Calculated properties

* Sc2AgSiN4 (P-6m2): PET-MAD-S 1.6 (machine-learned potential) c11 152.9 GPa, c12 190.6 GPa, c13 93.53 GPa, c33 297.6 GPa, c44 72.16 GPa